w-aluminum nitride, ε = +1.6% along [0001], all other strain components zero / DFT-PBE / mean distance to the nearest neighbour 1.914 Å / shortest distance from N to its first shell of neighbours 1.914 Å / longest distance from N to its first shell of neighbours 1.935 Å
bismuth (Bi) (space group Fm-3m, no. 225) / DFT-PBE / mean distance to the nearest neighbour 3.554 Å / lattice constant a 5.025 Å / mean distance from the Bi site to its 12 nearest neighbours 3.554 Å